DFT results

Cd3(SH)S2Cl (C2/c) | r2SCAN meta-GGA | magnetization M: 0.0 μB/atom
TlIn5GaO9F3 (P1) | r2SCAN+rVV10 | crystal density: 7.41 g/cc | formation energy ΔEcp relative to the most competing phases: 30 meV atom⁻¹ | cohesive energy: 4.45 eV/atom
Mg9Sb2Te6 (P-42m), (102) surface | r2SCAN+rVV10 | E_surf: 0.5 J m-2
Hf2Zr2O (P4/mmm) | r2SCAN meta-GGA | volume per atom: 18 Å³/atom
KTaAs2 (R-3m) | r2SCAN meta-GGA | formation energy: -0.5 eV/atom
SbAsO4 (P21/m), scheme: MBD-FI, parts: layers | HSE06+TS (on r2SCAN+D4's structures) | E_exf (HSE06+TS): 23.2 meV/Å²
ScBr2 (P-3m1) | r2SCAN+D4 | magnetization M: 0.0 μB/atom
NbV3C2 (Imma), (031)-oriented surface | r2SCAN meta-GGA | E_surf: 2.9 J m-2
GdIn17GeSe8S9 (R3m) | r2SCAN+rVV10 | volume per atom: 31 Å³/atom
TlNi15CrSi7O32 (Cm) | r2SCAN+U | incompressibility: 211 GPa
MnTiV4O14 (R-3) | r2SCAN+U | crystal density: 3.03 g/cc
tin(IV) selenide (Pca21) | HSE06 hybrid DFT | theoretical direct band gap: 2.05 eV; vs lab value: SnSe2 (CdI2 type (C6), P-3m1): smallest direct gap = 1.62 eV (direct transition, optical absorption)
YNi3Ga9 (R32) | r2SCAN+U | crystal density: 7.25 g/cc | total DOS at the Fermi energy: 0.18 per eV per atom
chalcopyrite ZnSiP2 (I-42d) | the study of doping limits (r2SCAN, against HSE06's band edges) | p-type doping limit relative to the valence band maximum: -0.07 eV | n-type doping limit (E_CBM − EF): -0.07 eV
RaHfN2 (I-42d) | a fit to the RPA's screening (on r2SCAN's bands) | inverse screening length: 1.33 Å⁻¹
iron palladium (C2/m) | r2SCAN meta-GGA | crystal density: 9.80 g/cc | formation energy ΔEcp relative to the most competing phases: 37 meV atom⁻¹ | cohesive energy: 4.47 eV/atom | total DOS at the Fermi energy: 0.67 per eV per atom
CrGeTe2 (P4/mmm) | r2SCAN+rVV10 | G: 40 GPa | Young's modulus E: 99 GPa
Na4InO (F-43m) | r2SCAN meta-GGA | theoretical bandgap: 0.0 eV
Ta7V12WS38 (P3) | r2SCAN meta-GGA (remark: the magnetic order is undecided) | magnetization M: 0.4 μB/atom
SrSn3Se4 (R-3m) | HSE06 hybrid DFT | theoretical direct band gap: 0.46 eV | theoretical Eg (with SOC): 0.40 eV
Cu2GaAlO4 (P2/c) | HSE06 hybrid DFT | theoretical direct band gap: 3.02 eV | crystal density: 5.71 g/cc | formation energy ΔEcp relative to the most competing phases: 6 meV atom⁻¹
Sc3Mo4N8 (P63/mmc), (10-12)-oriented surface | r2SCAN meta-GGA | E_surf: 2.0 J m-2
Tl2Sc6Sb3Se6 (P-31m) | r2SCAN meta-GGA | volume per atom: 27 Å³/atom
barium nickel niobate (P-3m1) | r2SCAN meta-GGA | incompressibility: 150 GPa
orthorhombic bismuth orthotantalate, V_Bi (q = 0), Bi-rich | r2SCAN meta-GGA | E_form: 6.8 eV
KLiIn2S4 (I-42m), face: (0 0 1) | a learned potential, on slabs that it relaxed and DFT didn't | area-weighted surface energy of the Wulff shape (MLIP-relaxed slabs, no DFT relaxation): 0.32 J m-2 | area fraction of the dominant facet family in the Wulff shape (MLIP-relaxed slabs, no DFT relaxation): 62 % | flatness of the equilibrium crystal shape from slabs relaxed with a machine-learning potential rather than DFT: 1 | Wulff shape elongation (MLIP-relaxed slabs, no DFT relaxation): 1.13 | Wulff shape sphericity (MLIP-relaxed slabs, no DFT relaxation): 0.86 | {001} contribution to the surface area of the equilibrium crystal shape (ECS), from slabs optimized with an ML potential rather than DFT: 25 %
Ca3Zn3W2O12 (Ia-3d) | r2SCAN meta-GGA | G: 61 GPa | Young's modulus E: 157 GPa
HP-clinoenstatite magnesium metasilicate | r2SCAN meta-GGA | magnetization M: 0.0 μB/atom
InIrS3 (R3m) | optB86b-vdW | volume per atom: 21 Å³/atom
ordered SrTe0.4S0.6 (R-3m) | HSE06 hybrid DFT | theoretical direct band gap: 3.03 eV | theoretical Eg (with SOC): 2.09 eV
Co15OsAl15B (Cm) | r2SCAN meta-GGA | formation energy: -0.5 eV/atom
magnesium gallium selenide (Pnnm) | r2SCAN+rVV10 | formation energy: -0.9 eV/atom